DFT results

Ga2In5Sn5 (space group C2/m, monoclinic)
functional: r²SCAN
states at Fermi level with spin-orbit coupling: 0.46 per eV per atom

HfMg2Pd8 (space group C2/m, monoclinic)
functional: r²SCAN
states at Fermi level with spin-orbit coupling: 0.46 per eV per atom